DFT results

PH3 adsorbed on bare monoclinic ZrO2(-111), coverage 0.75 per nm², intact by r2SCAN+rVV10 → shortest P-Zr bond length between adsorbate and surface 2.88 Å, largest adsorption-induced change in P-H bond length -0.010 Å